Calculated properties

Formula  Theory  Remark  Thermochemical threshold E_th(0 K) [eV]
gas-phase dissociative electron attachment e⁻ + Si(nBu)F2 → Si(nBu)F⁻ + F  r²SCAN-D4//ωB97X-D3(BJ)  not checked against measurements  4.81
dissociative electron capture by gaseous SiCl₂(NCO) to give SiCl(NCO)⁻ and atomic chlorine  ωB97M-V//ωB97X-D3(BJ)  not checked against measurements  1.65
the gas-phase dissociative ionization e⁻ + TiCl4(NH3) → TiCl4 + NH3⁺ + 2 e⁻  ωB97M-V//ωB97X-D3(BJ)  not checked against measurements  10.78
gas-phase dissociative ionization e⁻ + AlH(OEt) → AlH + OEt⁺ (rearranged) + 2 e⁻  PBE0-D3(BJ)//ωB97X-D3(BJ)  not checked against measurements  9.76
reaction ScCl₂(g) + e⁻ → ScCl(g) + Cl⁻(g)  PBE0-D3(BJ)//ωB97X-D3(BJ)  not checked against measurements; a ground state's spin is unsure  1.45
e + La(NH₂) → La+ + NH₂- + e (ion-pair production, gas phase)  r²SCAN-D4//ωB97X-D3(BJ)  not checked against measurements; an atom's spin-orbit lowering may be too small  8.83
the gas-phase dissociative ionization e⁻ + Pt(CO)2(NH3) → Pt(CO)2⁺ + NH3 + 2 e⁻  ωB97M-V//ωB97X-D3(BJ)  not checked against measurements  9.16
the gas-phase dissociative ionization e⁻ + CoCl2(NH2) → CoCl(NH2) + Cl⁺ + 2 e⁻  r²SCAN-D4//ωB97X-D3(BJ)  not checked against measurements; an electronic state is unsure  15.89
O⁻ formation from gaseous ReO₂(OH) by electron-induced ion-pair dissociation, leaving ReO(OH)⁺  r²SCAN-D4//ωB97X-D3(BJ)  not checked against measurements  13.97
the gas-phase dissociative electron attachment e⁻ + ZrOF → ZrO + F⁻  PBE0-D3(BJ)//ωB97X-D3(BJ)  not checked against measurements; a ground state's spin is unsure  3.05
gas-phase dissociative ionization e⁻ + ZnEt(OiPr) → Zn(OiPr) + C2H5⁺ + 2 e⁻  B2GP-PLYP-D3(BJ)//ωB97X-D3(BJ)  not checked against measurements  10.98
dissociative electron attachment to gas-phase Zr(NH₂)₃ forming NH₂⁻ and Zr(NH₂)₂  B2GP-PLYP-D3(BJ)//ωB97X-D3(BJ)  not checked against measurements; a ground state's spin is unsure  3.91
SeH⁺ + SH + 2e⁻ channel in electron ionization of gas-phase SeH(SH)  ωB97M-V//ωB97X-D3(BJ)  not checked against measurements  12.09
gas-phase dissociative electron attachment e⁻ + AlMeCl2 → AlMeCl⁻ + Cl  r²SCAN-D4//ωB97X-D3(BJ)  not checked against measurements  3.71
gas-phase dissociative electron attachment e⁻ + V(O)Me → VMe⁻ + O  B2GP-PLYP-D3(BJ)//ωB97X-D3(BJ)  not checked against measurements  5.98
the gas-phase dissociative ionization e⁻ + SiH3 → SiH2 + H⁺ + 2 e⁻  r²SCAN-D4//ωB97X-D3(BJ)  not checked against measurements  16.82